DFT (PBEsol) run on Zr3Mn8Ga (space group P3m1), neutral Mn vacancy (next to 6 Mn), 36-atom cell finished: mean radial displacement of the defect's first coordination shell (positive outward) = -0.022 angstrom, largest displacement of a host atom = 0.108 angstrom
r2SCAN+D3(BJ) run on W2VReS8 (space group Pmm2), neutral V-on-W antisite (site 1 of 2), 24-atom cell finished: mean radial displacement of the defect's first coordination shell (positive outward) = -0.054 angstrom, largest displacement of a host atom = 0.055 angstrom